At the ωB97M-V/SMD//B3LYP-D4 level, the third transition state in the aqueous cleavage of the Al-O bond of AlCl2(H2O)-OAl(OH)2(H2O) (a cluster model of Al2O3) by HF2⁻ (3 further explicit waters, etchant at 1 mol/L, a path on which the metal first binds the new group; at this point: Al-O breaks) shows a bond order (Wiberg) of the Al–O linkage to the departing fragment of 0.09, an IAO charge on the central Al atom of 1.26 e and an IAO charge q(O) of the leaving atom of -0.91 e.